We ran DFT (PBEsol) on the (100) surface of dicobalt boride (#140) (9.8 Å film) and found that its work function φ is 4.26 eV. When the (010) surface of Bi₂Ti (#70) (7.6 Å film) is calculated with DFT-LDA, the work function φ is 4.38 eV. We ran HSE06 hybrid DFT on the (001) surface of CsF₂ (#139) (10.7 Å film) and found that its work function φ is 7.49 eV. We ran r2SCAN+SOC on the (11-20) surface of AuLuSi (#187) (6.4 Å film) and found that its work function φ is 4.28 eV. When a thin (100)-oriented layer of AlPdMg₄ (about 10 Å thick) is calculated with DFT (PBEsol), the work function φ is 3.59 eV. We ran MS1 on a thin (100)-oriented layer of Pt₇Mg₃ (about 14 Å thick ({110} on the underlying cubic axes), with In for the outermost Mg) and found that its work function φ is 4.50 eV. We ran r2SCAN meta-GGA on the (110) surface of InSn2Se4 (I-42d) (7.0 Å film) and found that its work function φ is 5.20 eV. When the (10-10) surface of SnCdEu (#186) (8.5 Å film) is calculated with HSE06 hybrid DFT, the work function φ is 4.40 eV. When the (110) surface of WFe2Al (P4/mmm) (4.0 Å film) is calculated with HSE06 hybrid DFT, the work function φ is 4.52 eV. We ran DFT (PBEsol) on the (110) surface of Ti₂Zr₃Mg (#123) (6.4 Å film) and found that its work function φ is 3.75 eV. When the (100) surface of chromium monophosphide (#109) (7.5 Å film) is calculated with DFT-LDA (remark: doubtful), the work function φ is 4.62 eV. When the (101) surface of Sn₄PtIr (#123) (11.1 Å film) is calculated with SCAN+rVV10, the work function φ is 4.46 eV. When the (10-11) surface of Al₄Co₃ (#166) (3.4 Å film) is calculated with DFT (PBEsol), the work function φ is 4.11 eV. When the (110) surface of Cu₄Zr₃Sc (#123) (6.8 Å film) is calculated with r2SCAN+SOC, the work function φ is 3.70 eV. When the (100) surface of Ni₃Rh (#139) (5.3 Å film) is calculated with vdW-DF2, the work function φ is 5.29 eV. When the (11-20) surface of CuNiF₆ (#148) (12.2 Å film) is calculated with DFT (PBEsol), the work function φ is 8.86 eV.